ωB97M-V//ωB97X-D3(BJ) predicts that gaseous P(NH2)(OtBu)2 (name: aminobis(tert-butoxy)phosphine) (remark: the ion is at best metastable) has an O 2p character of the added electron's orbital in the dissociated anion of 42 %, a P 3p character of the added electron's orbital in the dissociated anion of 23 %, a P 3s character of the added electron's orbital in the dissociated anion of 15 %, a N 2p character of the added electron's orbital in the dissociated anion of 5 %, a C 2p character of the added electron's orbital in the dissociated anion of 5 % and a contribution from outside the free atoms' occupied shells to the added electron's orbital in the fragmented anion of 6 %.